InYN2 [I4_1/amd, tetragonal], (0 0 1) surface, d_slab = 11.6 Å | LAK (remark: doubtful: it includes the strain energy of another functional's geometry) | surface energy γ: 0.95 J/m²
BiPb [P4/mmm, tetragonal], (1 1 0) surface, d_slab = 12.5 Å | PET-OMat-S (machine-learned potential) | surface energy γ: 0.27 J/m²
trigonal Te [P3221], (0001) surface, 17.9 Å film | LAK (remark: doubtful: it includes the strain energy of another functional's geometry) | surface energy γ: 0.50 J/m²
α-PbO2-type TiO2, (0 0 1) surface, d_slab = 9.8 Å | r2SCAN (remark: doubtful: it includes the strain energy of another functional's geometry) | surface energy γ: 1.32 J/m² [experimental value: TiO2 (rutile, P42/mnm): mean surface energy 2.2 J/m² (surface enthalpy)]
NiCoFe [Imm2, orthorhombic], (0 1 0) surface, d_slab = 8.8 Å | SevenNet-0 (machine-learned potential) | surface energy γ: 2.06 J/m²
GaLiSe2 [R3m, rhombohedral], (11-20) surface, d_slab = 8.1 Å | PET-OMAD-S+D3(BJ) (machine-learned potential) | surface energy γ: 0.50 J/m²
rock-salt TiN [Fm-3m], (001) surface, 12.6 Å film | PBEsol | surface energy γ: 1.47 J/m²
CuZrHf [I4mm, tetragonal], (1 0 0) surface, d_slab = 7.9 Å | PBEsol | surface energy γ: 2.16 J/m²
ZnMg4O5 [I4/mmm, tetragonal], (1 1 0) surface, d_slab = 8.5 Å | rigid-ion Morse (force field) | surface energy γ: 1.08 J/m²
B3As2Sb [P3m1], (11-20) surface, 5.2 Å film | WC (remark: doubtful: it includes the strain energy of another functional's geometry) | surface energy γ: 1.48 J/m²
Mg2CdZnO4 [P3m1], (11-20) surface, 5.0 Å film | r2SCAN | surface energy γ: 1.21 J/m²
Hg2AsI [R3m, rhombohedral], (11-20) surface, d_slab = 6.7 Å | LDA | surface energy γ: 0.19 J/m²
WZrN2 [P-6m2, hexagonal], (11-20) surface, d_slab = 7.3 Å | SevenNet-l3i5 (machine-learned potential) | surface energy γ: 0.58 J/m²
AlGa3As4 [P3m1, trigonal], (11-20) surface, d_slab = 6.0 Å | r2SCAN | surface energy γ: 0.72 J/m²
TiMo3N2 [Imm2], (010) surface, 6.3 Å film | r2SCAN | surface energy γ: 2.00 J/m²
AlVC2 [P63mc], (11-20) surface, 4.9 Å film | revPBE (remark: doubtful: it includes the strain energy of another functional's geometry) | surface energy γ: 2.04 J/m²